Calculated properties

rev-vdW-DF2//r²SCAN+rVV10 predicts that the ligand transfer F* + SiCl2(CH3)2 → Cl* + SiFCl(CH3)2, which hands Cl to a top Hf atom (originally bonded to 6 F) on non-crystalline HfOF2 (1.39 nm² surface cell) (remark: r2SCAN+rVV10 missed its lab check on barriers; a more strongly bound state lies off this path; one site of one small amorphous model; the barrier may be largely the molecule's release from another site) has an overall barrier (largest rise from any state to a later one, desorption included) of 0.94 eV. DFT (r2SCAN) gives a Ga atom (bonded to 4 O; 3.25 Å from the defect) at an O vacancy holding one H (charge -1; as H on metal; the missing O was bonded to 2 In, 1 Ga and 1 Zn; nearest metals Ga at 1.8 Å, In at 2.1 Å, In at 2.2 Å, Zn at 2.2 Å and In at 3.5 Å) in a-InGaZnO (In:Ga:Zn = 5:1:3) (remark: not checked against measurements; a learned potential made the glass; it may ionize in a larger cell; metals trap two of the electrons, and in HSE06 such forms are almost never as stable as charge +1; without the cell's charged background, about 0.2 eV higher per unit of positive charge; with the core hole its sign may differ) an initial-state Ga 1s binding-energy shift (relative to its element's mean in the defect-free film) of 0.34 eV and an initial-state Ga 1s binding-energy shift (relative to the same atom without the defect) of 0.03 eV. DD-PBE0 on HSE06 geometries predicts that F at the O position adjacent to a vacant O site in rutile GeO2 [P42/mnm] (charge 0, spin 1/2, about C2v symmetry, nucleus: Ge with 4 O at 1.87 to 1.99 Å, with the most spin, mean of 2 alike) has a quadrupole coupling eQVzz/h of ⁷³Ge of 54.9 MHz and a net spin on the atom (in its Voronoi cell) of 0.271 electrons. DFT (r2SCAN) predicts that an O atom (bonded to 1 Ga and 2 Zn; 2.33 Å from the defect) at interstitial H (charge +1; as a hydroxyl; nearest metals Zn at 2.5 Å, Zn at 2.5 Å, Zn at 2.5 Å, Zn at 2.8 Å and Zn at 2.8 Å) in amorphous ternary oxide containing gallium and zinc in a mole ratio of 1 to 2 (remark: such values missed their lab check; a learned potential made the glass) has a quadrupole coupling C_Q of ¹⁷O of 4.40 MHz and a field-gradient asymmetry η of 0.58. HSE06-D3(BJ)//r²SCAN+rVV10 with a ωB97M-V cluster correction gives the reaction H(g) + F* → HF(g) (abstraction by a radical) at a surface Ge atom on F-covered Ge(111) (1.25 nm² cell) (remark: not checked against measurements) an adsorption energy before reaction (negative if bound) of 0.01 eV, a reaction energy (from the separated reactants to the separated products) of -1.40 eV, a reaction energy (from the separated reactants to the adsorbed products, before desorption) of -1.78 eV and a desorption energy of the gaseous product of 0.38 eV. LAK with a full core hole on r²SCAN geometries gives an O atom (neighbours Ga at 1.84 Å (which has 4 O), Ga at 1.88 Å (5 O), Ga at 1.89 Å (4 O)) in amorphous Ga2O3 (defect-free, quenched sample 5, 1 eV broadening, energy scale calibrated to ZnO's measured peak) (remark: such values missed their lab check; a learned potential made the glass) an onset of the O K-edge absorption (where the cross-section reaches 0.25 Mb) of 533.41 eV, a centroid of the O K-edge absorption (over 528 to 548 eV) of 538.66 eV, a peak energy of the O K-edge absorption (1st of 3 peaks) of 535.1 eV, a peak energy of the O K-edge absorption (2nd of 3 peaks) of 537.9 eV and a peak energy of the O K-edge absorption (3rd of 3 peaks) of 544.8 eV. HSE06 (partly with r²SCAN force constants) + T-matrix and Boltzmann transport predicts that O at the Ge position in zincblende GeSi [F-43m] (q=-1, 1 unpaired electron, O off its site, interstitial-plus-vacancy-like, ordered cell, phonon–free-carrier scattering off) (remark: the same calculation in r2SCAN missed its lab check on dopants that give free carriers; leaves out scattering by the defect's spin or reorientation; rough, as it's largely extrapolated to long waves; from a small supercell, whose images affect the defect strongly; the real, disordered material conducts heat much less well) has a lattice thermal conductivity at 300 K (1e21 defects/cm³) of 11.1 W/(m K). r²SCAN molecular dynamics gives the recoil ejection of Cl from the surface of chlorinated α-Al2O3(0001), with 5.1 terminal Cl and 5.1 bridging OH per nm² (6.463 eV primary knock-on atom Cl in the topmost position, 1 Cl–Al bond to the slab, directed along the normal toward vacuum, 1.37 nm² cell, 0 K, one simulation) a greatest force pulling the Cl back of 3.24 eV/Å, a rise of the Cl at the greatest force of 0.66 Å, an angle of its flight from the normal (as the Cl comes clear) of 2 degrees, a kinetic energy of its lateral motion (as the Cl comes clear) of 0.00 eV, a kinetic energy of the slab (as the Cl comes clear) of 0.26 eV and a largest displacement in the slab (as the Cl comes clear) of 0.43 Å. RPBE on r²SCAN geometries predicts that Ta on Si's site in NiSi2 [Fm-3m] (remark: not checked against measurements) has a solution energy (against bulk Ta and bulk Si) of 0.72 eV. r²SCAN+rVV10//rev-vdW-DF2 gives the reaction CH3CH2I* → CH3CHI* + H* on Rh(111) precovered with 5.0 I per nm² (1.01 nm² cell) (remark: not checked against measurements; the slab's lower magnetic state isn't used) a reaction energy (each species adsorbed separately) of 0.22 eV. r²SCAN with semicore states gives a Ga atom (bonded to 4 O at 1.76 to 1.92 Å) in amorphous In-Ga oxide (In:Ga = 1:2) (defect-free, quenched sample 7) (remark: such values missed their lab check; a learned potential made the glass; the sign means little, as η is near 1) a quadrupole coupling C_Q of ⁷¹Ga of -20.9 MHz. optB88-vdW//rev-vdW-DF2 predicts that the reaction Si3H8* → SiH3SiH2SiH2* + H* on Si-terminated tetragonal MoSi2(112) precovered with 1.8 C6H6 per nm² (surface cell area 1.65 nm²) (remark: not checked against measurements; an adsorbed state may be short-lived) has a reaction energy (each species adsorbed separately) of -0.66 eV. r²SCAN+rVV10//rev-vdW-DF2 gives SiH3SiHSiH3 adsorbed on the CO-precovered Si-terminated CoSi2(111) surface (3.6 CO/nm²) (surface cell area 1.12 nm²) (remark: the same calculation in rev-vdW-DF2 missed its lab check on clean surfaces; an adsorbed state may be short-lived) a formation energy (against SiH4(g) and H2(g)) of -0.92 eV. ωB97M-V/C-PCM//B3LYP-D4 predicts that Ge–O bond cleavage in Ge(OGeH3)(OH)2-OGeH3 (a cluster model of GeO2) by OH⁻ in aqueous solution (associative pathway, 3 additional explicit waters, etchant concentration 1 mol/L) (remark: this method missed its lab check) has a Gibbs energy barrier at 25 °C (largest rise from the reactants or any minimum reached first) of 37.7 kJ/mol and a log10 of the Eyring rate per bond in s⁻¹ (25 °C, 1 mol/L of etchant) of 6.2. LAK on r²SCAN geometries predicts that an O atom (bonded to 3 Ga at 1.86 to 2.12 Å) in amorphous ternary oxide containing gallium and zinc in a mole ratio of 5 to 1 (pristine structure from quench run 8) (remark: such values missed their lab check; a learned potential made the glass) has a quadrupole coupling C_Q of ¹⁷O of 5.70 MHz. r²SCAN+rVV10//rev-vdW-DF2 gives the dissociation of adsorbed Al(CH3)2Cp into adsorbed Al(CH3)Cp and adsorbed CH3 on Al/Ru-terminated RuAl(110) (remark: the same calculation in rev-vdW-DF2 missed its lab check; an adsorbate's ring lies on the surface, and has nearly left its metal; no saddle was found on the path; the slab's lower magnetic state isn't used) an energy of the proposed path's top above the adsorbed reactant of 0.08 eV. PBEsol ΔSCF on HSE06+D3(BJ) geometries predicts that an added F atom (bonded to 1 Hf at 1.91 Å; 1.5 Å into the amorphous HfO2 from the interface) at an O dangling bond (backed by one Hf) with F in place of the O (charge 0; 1.5 Å into the amorphous HfO2 from the interface) in a stack of a-HfO2-coated WS2 monolayer (remark: atoms' shifts narrowly missed their lab check; one small model of the interface) has a core-level F 1s binding energy (from the valence band maximum of monolayer WS2, calibrated to one measured line) of 683.02 eV. r²SCAN-D4//rev-vdW-DF2 gives solid Hf(C11H19O2)4 (C11H19O2 has SMILES CC(C)C(=O)C=C([O-])CC(C)(C)C) (molecular crystal, SG C2/c, 2 f.u./primitive cell) (remark: the same calculation in rev-vdW-DF2 missed its lab check on differences between like compounds; melting and decomposition are ignored; this method overstates metal-organics' vapor pressures, on average over tenfold; a very soft mode may overstate the entropy and pressure) a log10 of the vapor pressure in Pa (25 °C) of -7.5. r²SCAN ΔSCF on r²SCAN+rVV10 geometries gives a Si atom (in H8NSi3; bonded to 3 H and N, and to Cu of the surface) of reacted trisilylamine (split into H8NSi3 (on Cu) and H (on Cu)) on bare Cu(100) surface (surface coverage 0.99 nm⁻²) (remark: not checked against measurements; other products may be lower) a core-level Si 2p3/2 binding-energy shift (relative to Si bonded to 3 H and N in gaseous SiH3(NSi2H6), after adding the adsorbate-free surface's work function) of -1.46 eV, an initial-state part of the Si 2p3/2 shift (relative to Si bonded to 3 H and N in gaseous SiH3(NSi2H6), after adding the adsorbate-free surface's work function) of 1.19 eV and a final-state (screening) part of the Si 2p3/2 shift (relative to Si bonded to 3 H and N in gaseous SiH3(NSi2H6), after adding the adsorbate-free surface's work function) of -2.65 eV. RPBE at r²SCAN's lattice predicts that Nb on Zr's site next to Si on Zr's site in monoclinic ZrO2 [P21/c] (charge 0, C1 symmetry) has a mean distance from Si to 3 O neighbours (for the defect's Si) of 1.673 Å. harmonic transition-state theory on r²SCAN+rVV10//rev-vdW-DF2 gives chd ligand loss on Ir(211) (IrO(chd)* → IrO* + chd*) (chd: 1,3-cyclohexadiene) (remark: the same calculation in rev-vdW-DF2 missed its lab check on barriers; an adsorbate's ring lies on the surface, and has nearly left its metal; DFT didn't follow the whole path) a log10 of the forward rate constant in s⁻¹ (200 °C) of 12.0, a log10 of the forward rate constant in s⁻¹ (300 °C) of 12.1 and a log10 of the forward rate constant in s⁻¹ (400 °C) of 12.2. DFT-LDA predicts that Sc-P co-doped m-Hf0.5Zr0.5O2 (P21/c), 6.25 cat% Sc and 6.25 cat% P (stress-free, Hf14Zr14Sc2P2O64 SQS supercell, one configuration) (remark: not checked against measurements) has a mean optical permittivity of 4.96. hybrid DFT (HSE06) predicts that an O vacancy with added N near the interface of HfO2 on GaN(0001) (0.8 Å into the amorphous HfO2 from interface 1, the Ga face, (0001), of GaN against HfO2) (remark: one site in one model; this method missed its lab check) has an isotropic N-14 hyperfine coupling of the atom with the most spin (charge state 0) of 23.8 MHz. RPBE on r²SCAN geometries predicts that vacancy-mediated migration of Mo in IrSi [Pnma] (Ir-substitutional, in a pair with V_Ir, axes chosen so that c > a > b) (remark: not checked against measurements; an upper bound; activation energies built on it missed their lab check) has a migration barrier (along [010]) of 2.57 eV, a upper bound on the migration barrier (within the (100) plane) of 2.83 eV, a upper bound on the migration barrier (in all three dimensions) of 3.02 eV and a top of the highest hop in which the guest moves (above the lowest guest-vacancy pair) of 2.57 eV. HSE06 ΔSCF on r²SCAN+rVV10 geometries predicts that an Al atom (in C4H10AlO; bonded to O and C, and to 2 N of the surface) of the adsorbed product of the step N-H* + AlMe2(OiPr) → N-AlMe(OiPr)* + CH4 on α-cristobalite SiO2(101) with 4.9 NH2 per nm² (coverage 0.61 per nm²) (remark: not checked against measurements; one of several forms of this termination; the surface is metastable, as it has a lower form; the product may have lower forms) has a core-level Al 2p3/2 binding-energy shift (relative to Al bonded to O and 2 C in gaseous AlMe2(OiPr)) of -1.89 eV. RPBE//rev-vdW-DF2 predicts that Al(N(CH3)2)3(a) + ZrCl4(a) → Al(N(CH3)2)3Cl(a) + ZrCl3(a) on Al-terminated D023-ZrAl3 (110) (remark: this method puts whole depositions too far uphill) has a reaction energy (each species adsorbed separately) of 0.96 eV. hybrid DFT (HSE06) predicts that interstitial H in a-InGaZnO4 at a reduced density of 4.75 g/cm³ (168-atom model no. 7, E_F = E_CBM, chemical potential from ½H2) (remark: a learned potential made the glass; the activation energy is too high, to judge by measurements) has a lowest formation energy plus long-range migration barrier (charge +1) of 0.35 eV. r²SCAN on HSE06 geometries predicts that interstitial H in ZrSiO4 [I41/amd] (charge 0, spin 1/2, about C1 symmetry, nucleus: O with 1 Si at 1.61 Å and 2 Zr at 2.21 to 2.22 Å, 2.22 Å from the atom with the most spin) (remark: this charge is never the stable one) has a net spin on the atom (in its Voronoi cell) of 0.029 electrons. DFT (PBEsol) gives the band of the Mo-O stretch of O bonded to C and three Mo (the higher in wavenumber of 2 such; one mode per cell) at the reacting site before the step OMe* + H* → MeOH (earlier: MeOH dissociates at a bond to H) on pristine Mo(110) (cell area 1.1 nm²) (remark: such values missed their lab check in r2SCAN+rVV10) a harmonic wavenumber of 392 cm-1. DFT (r2SCAN) predicts that substitutional Ru on Sc sites at the Al3Sc(111)/TiN(111) interface (Ti-terminated TiN) (Sc-site substitutional solute 1.3 Å off the interface plane, 1 solute per 0.87 nm², 1:4 surface-cell ratio, 0° in-plane rotation, TiN under -3.4% and -3.4% strain) (remark: not checked against measurements; an idealized interface, with no sites tried inside the TiN) has a segregation energy from a substitutional site in bulk Al3Sc (negative if bound) of -1.36 eV. ωB97M-V/SMD//B3LYP-D4 with 12 explicit outer waters plus a DLPNO-CCSD(T) correction found without them predicts that the aqueous equilibrium [Pd(C2H7NO)(H2O)2]²⁺ ⇌ [Pd(C2H6NO)(H2O)2]⁺ + H⁺ (ligand, in any protonation state: ethanolamine) (remark: the same calculation in ωB97M-V/SMD missed its lab check; the method's mean absolute error on like measurements is 1.9 log units) has a pKa at 25 °C of -0.6. transition-state theory on r²SCAN+rVV10 gives the reaction Si-C + HCl → Si-Cl + H-C of one molecule with one Si-C bond in amorphous SiOC (9 at.% C, no H, modeled as Si42C10O64) (at a single Si–C bond (length 1.88 Å) picked for a low-lying product, the Si attacked having 3 O and 1 C bonded and the C leaving having 4 Si, angled 108°, 110° and 128° to the bond) (remark: not checked against measurements; the glass is a bond-switching model; other bonds change too; may be several orders of magnitude too high; the highest of 2 saddles; no tunnelling or back reaction) a log10 of the rate constant in s⁻¹ (once the molecule is beside the bond, 25 °C) of -42.6 and a log10 of the rate per bond in s⁻¹ (in equilibrium with the gas at 1 bar, 25 °C) of -42.8.